Simulation summary

Within mBEEF, a sheet of CdI2 in P-3m1 (1 layer) is found to have a direction-averaged hole mass mh (harmonic mean) of 0.797 mₑ.
Within r2SCAN-L, MgBeSi2P4 in I-4, #82 is found to have a direction-averaged hole mass mh (harmonic mean) of 0.425 mₑ.
Within DFT (r2SCAN), the manganese cadmium aluminum oxide MnCdAl4O8 in F-43m, #216 is found to have a direction-averaged hole mass mh (harmonic mean) of 1.685 mₑ, a Voigt–Reuss–Hill shear modulus of 76.70 GPa, a VRH-averaged elastic modulus E of 204.1 GPa, a largest atomic spin magnetic moment of 4.470 μB, an E_mix (ref. CdAl2O4 and MnAl2O4, both Fd-3m) of 6.151 meV/atom and an isotropic Poisson ratio (VRH) of 0.331.
Within HLE16, Al2Ga2TeSeS2 in Cm, #8 is found to have a direction-averaged hole mass mh (harmonic mean) of 0.764 mₑ and a median photon energy of the optical transitions of 5.604 eV.
A freestanding sheet of zirconium titanium sulfide Zr3Ti2S10 in C2/m, #12 (2 monolayers) was studied in r2SCAN+D3(BJ) (remark: doubtful), where its direction-averaged hole mass mh (harmonic mean) equals 0.249 mₑ.
Within r2SCAN+D4, RaSb2O6 in P-31m, #162 (remark: doubtful) is found to have a direction-averaged hole mass mh (harmonic mean) of 1.855 mₑ.
Within optB88-vdW, Cu2Al4AsPSe4 in C222, #21 is found to have a direction-averaged hole mass mh (harmonic mean) of 0.401 mₑ.
Within DFT (PBEsol), In2Al8N8SbAs in P-4, #81 (remark: doubtful) is found to have a direction-averaged hole mass mh (harmonic mean) of 2.027 mₑ.
the potassium magnesium cadmium phosphide KMg3CdP3 in Pmm2, #25 was studied in DFT (r2SCAN) (remark: doubtful), where its direction-averaged hole mass mh (harmonic mean) equals 0.641 mₑ.
SrSiAs2 in I-42d, #122 was studied in DFT (LDA), where its direction-averaged hole mass mh (harmonic mean) equals 0.237 mₑ.
the calcium manganese mercury oxide Ca4MnHgO6 in C2/m, #12 was studied in DFT (r2SCAN) (remark: doubtful), where its direction-averaged hole mass mh (harmonic mean) equals 2.743 mₑ.
Within GAM, AgInSeSO8 in Cm, #8 (remark: doubtful) is found to have a direction-averaged hole mass mh (harmonic mean) of 4.158 mₑ.